We ran r²SCAN on HSE06 geometries on a H interstitial in germanium (at the measured lattice, charge 0, spin 1/2, about D3d symmetry, nucleus: Ge with 4 Ge at 2.45 Å, 9.24 Å from the atom with the most spin, mean of 6 alike) (remark: this charge is never the stable one; probably depends on the cell's size; the isotropic part lacks core polarization) and found that its ⁷³Ge isotropic HF parameter a is -4.64 MHz and its ⁷³Ge anisotropic hf coupling A$_{aniso}$ (A∥ = A$_{iso}$ + 2A_aniso) is -0.03 MHz.